First-principles data

LaH2Cl (P6/mmm) by PET-OMAD-S (machine-learned potential) -> lowest zone-center optical phonon frequency (negative if imaginary) -48.57 cm⁻¹